DFT results

The initial uptake of bis(tert-butylimido)bis(dimethylamido)molybdenum with no inhibitor on Si(100)-(2×1), with one H on each dimer atom versus amorphous SiO2 with 4.1 OH per nm² (precursor at 10 Pa) was studied in transition-state theory on rev-vdW-DF2//r²SCAN+rVV10 (no better than guessing on published processes) (remark: this method missed its lab check on sticking probabilities; first steps on ideal surfaces, not a film's selectivity; one patch of a glass that a learned potential made; the slab has a lower form; this approach missed its lab check on selectivity; uptake on H-terminated Si may be too high; uptake on SiO2 may be too high), where its log10 of the uptake rate on H-terminated Si over that on SiO2 (250 °C) equals -5.9 and its log10 of the uptake rate on H-terminated Si over that on SiO2 (350 °C) equals -6.0.